bare Al(111) slab, Cl atom (in Cl2MoO2; bonded to Mo) of reacted MoO2Cl2 (split into ClMo (on Al), 2 × O (on Al) and Cl (on Al)), coverage 0.91 per nm²
functional: r2SCAN on r2SCAN+rVV10 geometries
remark: other products may be lower
atoms-in-molecules (AIM) charge on Cl in the ground state: -0.56 e
net Bader charge of the core-ionized chlorine atom, core-hole charge included: -0.01 e
core-hole-induced increase in the adsorbate's Bader electron count (overestimates CT): 0.73

dried amorphous SiO2, with strained, exposed Si and 1.4 free OH per nm², Cl atom (in Cl5Si2; bonded to Si; one of 5 alike) of reacted Si2Cl6 (split into Cl5Si2 (on O) and Cl (on Si)), coverage 0.69 per nm²
functional: r2SCAN on r2SCAN+rVV10 geometries
remark: one small patch, and a learned potential made the glass; the surface is metastable, as it has a lower form; other products may be lower
atoms-in-molecules (AIM) charge on Cl in the ground state: -0.73 e
net Bader charge of the core-ionized chlorine atom, core-hole charge included: 0.02 e
core-hole-induced increase in the adsorbate's Bader electron count (overestimates CT): 0.07
range of initial-state Cl 2p3/2 core-level shifts among like atoms (max − min): 0.11 eV

p(2×1)-O/Mo(110) (0.5 ML, threefold hollow), Cl atom (bonded to 3 Mo of the surface) of reacted SiMe3Cl (split into C3H9Si (on O) and Cl (on Mo)), coverage 0.89 per nm²
functional: r2SCAN on r2SCAN+rVV10 geometries
remark: other products may be lower
atoms-in-molecules (AIM) charge on Cl in the ground state: -0.57 e
net Bader charge of the core-ionized chlorine atom, core-hole charge included: -0.05 e
core-hole-induced increase in the adsorbate's Bader electron count (overestimates CT): 0.49

a-InGaZnO$_4$ with OH coverage of 6.9 nm⁻², Cl atom (bonded to Al; accepting an H bond from O; one of 2 alike) of intact adsorbed AlCl3, coverage 0.86 per nm²
functional: r2SCAN on r2SCAN+rVV10 geometries
remark: one small patch, and a learned potential made the glass; the surface is metastable, as it has a lower form; a bond of the surface opens
atoms-in-molecules (AIM) charge on Cl in the ground state: -0.81 e
net Bader charge of the core-ionized chlorine atom, core-hole charge included: 0.02 e
core-hole-induced increase in the adsorbate's Bader electron count (overestimates CT): 0.13
range of initial-state Cl 2p3/2 core-level shifts among like atoms (max − min): 0.16 eV

bare α-Al2O3(0001), Cl atom (bonded to Al of the surface) of reacted SnCl4 (split into Cl3Sn (on Al and O) and Cl (on Al)), coverage 0.73 per nm²
functional: r2SCAN on r2SCAN+rVV10 geometries
remark: other products may be lower
atoms-in-molecules (AIM) charge on Cl in the ground state: -0.85 e
net Bader charge of the core-ionized chlorine atom, core-hole charge included: 0.03 e
core-hole-induced increase in the adsorbate's Bader electron count (overestimates CT): 0.13

hydroxylated hexagonal La$_2$O$_3$(0001) with a surface OH concentration of 10.0 × 10¹⁴ cm⁻², Cl atom (in Cl3Hf; bonded to Hf) of the adsorbed product of the step O-H* + HfCl4 → O-HfCl3* + HCl, coverage 0.83 per nm²
functional: r2SCAN on r2SCAN+rVV10 geometries
remark: one of several forms of this termination; the surface is metastable, as it has a lower form; the product may have lower forms
atoms-in-molecules (AIM) charge on Cl in the ground state: -0.72 e

Ru in P6$_3$/mmc, interstitial Cl diffusion, at the highest saddle for diffusion in three dimensions, Cl next to 7 Ru
functional: r²SCAN
net Bader charge of chlorine: -0.58 e
QTAIM atomic basin volume of Cl: 10.9 Å³

clean (110) surface of RuAl, Cl atom (bonded to Si, and to Ru of the surface; one of 2 alike) of intact adsorbed SiH2Cl2, coverage 1.00 per nm²
functional: r2SCAN on r2SCAN+rVV10 geometries
remark: at best metastable, as a reacted form is lower
atoms-in-molecules (AIM) charge on Cl in the ground state: -0.75 e
net Bader charge of the core-ionized chlorine atom, core-hole charge included: -0.15 e
core-hole-induced increase in the adsorbate's Bader electron count (overestimates CT): 0.47